Calculated properties

Task: estimate the r2SCAN result for PdAu2Zn (I4/mmm, no. 139).
Answer: N(EF) 0.26 per eV per atom

Q: What does r2SCAN give for FeRhIr6 (P4/mmm)?
A: The maximum spin moment within an atomic sphere is 3.22 Bohr magnetons.

Q: What does r2SCAN give for Mg3WO6 (Pa-3, no. 205)?
A: The enthalpy of formation is -2.71 eV per atom.

Task: estimate the r2SCAN+rVV10 shifted to the HSE06 gap result for NaGeAs3 (P21/m, no. 11).
Answer: long-wavelength refractive index 3.33, ε∞ 11.1, refractive index at 589 nm 3.64, Δn (long-wavelength limit) 0.594, Δn(589 nm) 1.019 and optical absorption edge at 1 μm⁻¹ (direct transitions only) 0.94 eV

Q: What does r2SCAN give for HfNi3 (R-3m, no. 166)?
A: The bare plasma frequency ωpl is 2.24 eV, the root-mean-square Fermi velocity is 3.01 ×10⁵ m/s, the ρλ is 41.1 ×10⁻¹⁶ Ω m², the lowest free-carrier plasma energy is 2.07 eV, the max. plasma freq. is 2.54 eV and the product of resistivity and electron mean free path along the most favourable axis is 26.1 ×10⁻¹⁶ Ω m².

Task: estimate the r2SCAN result for LaCuGa2Al4 (P4/mmm, no. 123).
Answer: unscreened Drude plasma energy 3.88 eV, minimum unscreened plasma energy over polarizations 3.43 eV, energy of the lowest-lying plasmon 14.39 eV, solar absorptance at zero transmittance 40 %, luminous transmittance T_lum for a 10 nm thin film 19 % and spectral width of the hyperbolic regime 0.00 eV

Q: What does r2SCAN give for Y3Pt3Zn (Cmcm, no. 63)?
A: The mean atoms-in-molecules (AIM) basin volume for Y is 15.5 Å^3, the mean atoms-in-molecules (AIM) basin volume for Pt is 28.6 Å^3 and the mean atoms-in-molecules (AIM) basin volume for Zn is 16.1 Å^3.

Task: estimate the r2SCAN result for IrZnBi (I4/mmm).
Answer: reflectance at 450 nm 54 %, reflectance at 550 nm 58 %, reflectance at 633 nm 61 % and reflectance at 650 nm 60 %